{"compound": "ZnS", "space_group": "P6₃mc", "method": "a photodiode's simulation (drift-diffusion, with HSE06's gap and AMSET on r2SCAN's bands)", "remark": "for evenly absorbed light, since the calculation absorbs none", "saturation current density [A/cm²]": 4627.7}